crystal & symmetry & case & functional & remark & result \\
\hline
monoclinic Ga2AlN3 & Cm, monoclinic & C substitutional on N (site 4 of 6), dopant: C, 8.33% & PBE+D3(BJ) & doubtful & total spin magnetic moment of the cell 0.101 μB; largest local magnetic moment (spin contribution) 0.018 μB \\
Bi2Sb2SeTe5 & - & atomically thin sheet & HSE06 hybrid DFT & - & electron affinity χ 4.34 eV \\